DFT results

## F1 O3 Se1 Y1 (P21/c, monoclinic), Se-site S (SSe), 1 out of 4
mBEEF results
remark: doubtful: it includes the strain energy of another functional's geometry
substitutional energy: -1.14 eV

## Al2 B1 Fe6 (P-62m, hexagonal), neutral vacant Fe site (VFe) (14-fold site), 27-atom host supercell
hybrid DFT (HSE06) results
average DOS within approximately ±0.4 eV of the Fermi level: 0.259 states/eV per atom
DOS spin polarization near E_F: -42.73 %
total spin magnetic moment of the cell: 44.31 Bohr magnetons
largest local spin magnetic moment μ_spin: 2.937 Bohr magnetons

## Ga1 In1 Na2 Se4 (I-4, tetragonal), (100)-oriented surface, 10.1-Å-thick slab
DFT (r2SCAN) results
calculated band-gap energy: 1.85 eV

## Cl4 Cu1 Li3 (R3m, rhombohedral)
DFT (PBEsol) results
elastic Debye temperature θ_D: 240.6 K

## Ti4C3Sb (P63/mmc), N substituting for C (site 2 of 2), 5.56% N
DFT (r2SCAN) results
average DOS within approximately ±0.4 eV of the Fermi level: 0.423 states/eV per atom

## NbVC (C2/m), (010) surface, 4.5 Å film
r²SCAN+D3(BJ)-ATM results
average DOS within approximately ±0.2 eV of the Fermi level: 0.670 states/eV per atom

## Ba4 Bi3 Fe1 O12 (Im-3m, cubic), neutral vacant O site (VO) (next to 2 Bi), pure-element reservoirs, 40-atom supercell
hybrid DFT (HSE06) results
remark: doubtful: it includes the strain energy of another functional's geometry
energy of formation: 1.68 eV

## Hg1 I1 Sb1 Te1 (Cm, monoclinic), (010)-oriented surface, 4.2-Å-thick slab
hybrid DFT (HSE06) results
ionisation energy: 5.53 eV

## TiNi2Cu (Pmmn), (001) surface, 13.1 Å film
DFT (r2SCAN) results
calculated band-gap energy: 0.00 eV

## B2 PdIn, Pd-site Cd (CdPd), 1 out of 16
DFT (r2SCAN) results
unit-cell edge length a: 3.285 Å
⟨d_NN⟩ (dopant site, 8-fold coordination): 2.945 Å
volumetric strain based on volume per atom: 1.642 %

## Mo1 Nb1 P3 Ta1 (Amm2, orthorhombic)
hybrid DFT (HSE06) results
average DOS within approximately ±0.2 eV of the Fermi level: 0.215 states/eV per atom

## D022 NbAl3, Al-site Co (CoAl) (site 2 of 2), 1 out of 27
PBEsol+DMFT results
largest persistent d-electron local moment in the paramagnet: 1.088 Bohr magnetons
max. d-shell μ_inst: 1.719 Bohr magnetons

## Ag1 Cu2 O4 (C2/c, monoclinic)
hybrid DFT (HSE06) results
average DOS within approximately ±0.4 eV of the Fermi level: 0.207 states/eV per atom

## BaH2SiP4O14 (P-1), Ge substituting for P (site 2 of 2), 1 in 8
MACE-MPA-0 (machine-learned potential) results
substitutional energy: 3.41 eV

## Al2 Ba1 Si2 (I4/mmm, tetragonal), neutral vacant Si site (VSi), 25-atom host supercell
DFT (PBEsol) results
average DOS within approximately ±0.4 eV of the Fermi level: 0.335 states/eV per atom

## S1 Sc1 Zr1 (P4/nmm, tetragonal), (100)-oriented surface, 5.4-Å-thick slab
SG4 results
work function: 3.29 eV

## 2H-NbS2, S-site C (CS), 1 out of 16
r²SCAN+rVV10 results
substitutional energy: 2.88 eV

## In6 La1 Ni4 (I-42m, tetragonal), (001)-oriented surface, 14.2-Å-thick slab
DFT (r2SCAN) results
average nearest-neighbor distance: 2.600 Å
height difference between the highest and lowest nuclei in the film: 13.39 Å
shortest interatomic distance: 2.485 Å

## CaAuCuGe2 (I-4m2), (100) surface, 10.6 Å film
HSE03 results
average DOS within approximately ±0.2 eV of the Fermi level: 0.382 states/eV per atom

## Al1 Cr2 Mn3 (P4/mmm, tetragonal), Cr-site Mo (MoCr), 1 out of 8
DFT (r2SCAN) results
remark: doubtful: the cells may be in different spin or electronic states, so their differences needn't come from the stated change
⟨d_NN⟩ (dopant site, 8-fold coordination): 2.455 Å

## Bi2 Cu1 Zr6 (P31m, trigonal), Bi-site As (AsBi), 1 out of 6
DFT (r2SCAN) results
substitutional energy: -1.43 eV

## Co2PtNi2 (I4/mmm)
r²SCAN+rVV10 results
average DOS within approximately ±0.2 eV of the Fermi level: 0.995 states/eV per atom
DOS spin polarization near E_F: -67.24 %
largest local spin magnetic moment μ_spin: 1.991 Bohr magnetons

## alpha-CuInSe2
hybrid DFT (HSE06) results
calculated widest band gap in the vicinity of the Fermi level: 0.828 eV
calculated E_LUMO − E_HOMO: 0.828 eV
measured: band gap 1.03 eV

## C1 N3 Zr4 (P4/mmm, tetragonal), C-site S (SC), 1 out of 4
DFT (LDA) results
average DOS within approximately ±0.4 eV of the Fermi level: 0.312 states/eV per atom